First-principles data

## hydroxylated monoclinic HfO2(-111), with 2.3 terminal OH and 2.3 bridging OH per nm², surface O atom (bonded to 2 Hf, and to C of the adsorbate; 0.9 Å below the adsorbate-free surface's top heavy atom) beside intact adsorbed butanal, coverage 0.76 per nm²
r²SCAN+rVV10 results
remark: a bond of the surface opens
distance from O to its nearest bonded Hf neighbour: 2.14 angstrom
d_max(O–Hf): 2.16 angstrom
substrate–adsorbate bond distance d(O–C): 1.46 angstrom